## aluminium nitride (AlN), Mo(Al), charge 0, spin 1/2, about Cs symmetry, nucleus: Al with 4 N at 1.86 to 1.90 Å, 3.23 Å from the atom with the most spin, mean of 2 alike
PBEsol on HSE06 geometries results
remark: the ground state is unsure; the isotropic part lacks core polarization
isotropic ²⁷Al HFCC: 7.54 MHz
²⁷Al anisotropic hyperfine constant b (A∥ = a + 2b): 1.00 MHz